First-principles data

Q: What does r²SCAN+U+rVV10 give for Mn2SnBr6 (space group C2/m)?
A: The average volume per atom is 29.4 Å³ per atom.

Q: What does r2SCAN give for CuMg4O5(110) (space group I4/mmm) (CuMg4O5 termination above CuMg4O5)?
A: The site-projected magnetic moment of the outermost Cu atoms is 0.55 μ_B.

Q: What does r²SCAN with HSE06 band edges give for the Eu(Mg) defect in MgSeO3 (space group Pnma) (in the growth that favours it most) (remark: further charges may be stable)?
A: The defect formation energy ΔHD,q (q = +1, EF = EV) is -0.89 eV, the defect formation energy ΔHD,q (q = 0, EF = EV) is 1.50 eV, the defect formation energy ΔHD,q (q = -1, EF = EV) is 6.02 eV and the defect formation energy ΔHD,q (q = -2, EF = EV) is 9.72 eV.

Q: What does r²SCAN with HSE06 band edges give for the Ti(Ta) defect in BaTaF7 (space group Pa-3) (remark: further charges may be stable)?
A: The ZPL (e⁻ capture at q = 0) is 5.71 eV, the relaxation energy for electron capture in charge state 0 is 2.43 eV, the average vibrational quantum for electron capture by a centre of charge 0 is 54 meV, the lower bound on the Huang–Rhys factor S for electron capture in charge state 0 is 45.1, the classical energy barrier to non-radiative electron capture by the defect in charge state 0 is 1.10 eV and the photoluminescence peak energy for radiative recombination of a conduction-band electron with the defect in charge state 0 is 3.28 eV.

Task: estimate the HSE06 result for the (100) facet of Y2SiO4(CO3) (space group P-1) (O termination above 2 O, from the bulk band edges).
Answer: IP 8.46 eV

Task: estimate the r²SCAN with HSE06 band edges result for the Sn(In) defect in ScInS2 (space group R-3m).
Answer: ZPL (e⁻ capture at q = -2) 0.43 eV, relaxation energy for electron capture in charge state -2 0.32 eV, average vibrational quantum for electron capture by a centre of charge -2 16 meV, lower bound on the Huang–Rhys factor S for electron capture in charge state -2 20.0 and classical energy barrier to non-radiative electron capture by the defect in charge state -2 0.01 eV

Q: What does r²SCAN+U give for Mn3CrO6(01-12) (space group R-3) (O termination above O and Mn, from the bulk band edges)?
A: The electron affinity χ is 4.77 eV.

Q: What does r2SCAN give for Ba3GeO5(100) (space group P4/ncc) (Ba termination above O, from the bulk band edges)?
A: The IP is 2.13 eV.

Task: estimate the r²SCAN+rVV10 with HSE06 band edges result for S vacancy in Ag2CdSiSe3S (space group Cm).
Answer: zero-phonon energy for hole capture at a centre of charge -1 1.26 eV, lattice reorganization energy λ (h⁺ capture, initial q = -1) 0.25 eV, mean phonon energy Eph for capture of a hole by the -1 charge state 20 meV, lower-bound Huang-Rhys factor for capture of a hole by the defect with charge -1 12.3, classical hole capture barrier from the configuration coordinate diagram (initial charge -1) 1.06 eV and emission peak energy for radiative hole capture in charge state -1 1.02 eV

Q: What does HSE06 give for the H(i) defect in CaF2 (space group Pnma)?
A: The trap level Et − Ev (1+/1-) is 6.49 eV and the trap depth Ec − Et (1+/1-) is 3.53 eV.

Task: estimate the r2SCAN result for ordered Hf0.25Ti0.75O2(10-2) (space group P-1) (HfTiO6 termination above 2 Ti, from the bulk band edges).
Answer: electron affinity χ 4.03 eV

Q: What does r²SCAN+U give for the (001) surface of α-Sr2CrO4 (space group I4/mmm) (ending in O over Sr)?
A: The surface energy γ is 0.67 J/m^2.

Task: estimate the HSE06 result for the H(i) defect in cubic Sc2O3 (space group Ia-3).
Answer: trap level Et − Ev (1+/1-) 3.79 eV and trap depth Ec − Et (1+/1-) 1.92 eV

Task: estimate the r²SCAN with HSE06 band edges result for the Mo(Nd) defect in RbNdMo2O8 (space group Pbcn) (remark: 4f levels left out).
Answer: trap level Et − Ev (3+/2+) 1.31 eV, trap depth Ec − Et (3+/2+) 3.82 eV, trap level Et − Ev (2+/1+) 2.08 eV, trap depth Ec − Et (2+/1+) 3.05 eV, trap level Et − Ev (1+/0) 3.03 eV and trap depth Ec − Et (1+/0) 2.10 eV

Task: estimate the r2SCAN result for a substitutionally disordered alloy of RhAl1−xMnx (x = 0.5) (space group Pm-3m).
Answer: average sphere-integrated spin moment magnitude per Rh atom 0.09 μ_B and average sphere-integrated spin moment magnitude per Mn atom 3.91 μ_B

Task: estimate the r2SCAN result for Sc2(CN2)3(11-20) (space group R-3c) (CN4 termination above 2 C).
Answer: position of filled surface states above the valence band edge 1.01 eV and scalar surface stress ½ Tr f (positive if tensile) 0.4 N/m

Q: What does r²SCAN with HSE06 band edges give for the Na(Ta) defect in B-Ta2O5 (in the growth that favours it most)?
A: The defect formation energy ΔHD,q (q = 0, EF = EV) is 6.71 eV, the defect formation energy ΔHD,q (q = -1, EF = EV) is 8.40 eV and the defect formation energy ΔHD,q (q = -4, EF = EV) is 13.57 eV.

Task: estimate the r²SCAN+rVV10 result for PdTeO3 (space group C2/m).
Answer: minimum tellurium–oxygen bond distance d_min 1.87 Å and minimum palladium–oxygen bond distance d_min 2.01 Å

Q: What does r²SCAN+U give for SrMgCoF6(10-12) (space group P-31c) (2 F termination above 2 F and MgCo)?
A: The site-projected magnetic moment of the outermost Co atoms is 2.57 μ_B.

Task: estimate the r2SCAN result for NiCu3(111) (space group Pm-3m) (NiCu3 termination above NiCu3).
Answer: scalar surface stress ½ Tr f (positive if tensile) 2.0 N/m

Task: estimate the r²SCAN+rVV10 with HSE06 band edges result for Sr vacancy in Sr3AlSb3 (space group Cmce) (site 8f at 0 0.19 0.15, in the growth that favours it most) (remark: further charges may be stable).
Answer: defect formation energy ΔHD,q (q = +2, EF = EV) 2.79 eV, defect formation energy ΔHD,q (q = -1, EF = EV) 2.26 eV and defect formation energy ΔHD,q (q = -2, EF = EV) 2.65 eV

Task: estimate the r2SCAN result for PrMnSi(001) (space group P4/nmm) (Pr termination above Si).
Answer: displacement of surface praseodymium atoms away from the middle of the slab -0.10 Å

Q: What does r²SCAN with HSE06 band edges give for the Ge(Cd) defect in wurtz-stannite Ag2CdGeS4 (remark: further charges may be stable)?
A: The ZPL (e⁻ capture at q = +2) is 1.17 eV, the relaxation energy for electron capture in charge state +2 is 0.55 eV, the average vibrational quantum for electron capture by a centre of charge +2 is 29 meV, the lower bound on the Huang–Rhys factor S for electron capture in charge state +2 is 19.2, the classical energy barrier to non-radiative electron capture by the defect in charge state +2 is 0.17 eV and the photoluminescence peak energy for radiative recombination of a conduction-band electron with the defect in charge state +2 is 0.62 eV.

Q: What does r²SCAN+rVV10 give for BiTeSe3(102) (space group P2_1/m) (Te termination above BiSe)?
A: The displacement of surface tellurium atoms away from the middle of the slab is -0.85 Å.